DFT (LDA) predicts that LiGa3 (Pm-3m) (on the lattice of LiAl3) has a frequency of the lowest Γ-point optical mode (negative values denote imaginary frequencies) of 96.38 1/cm.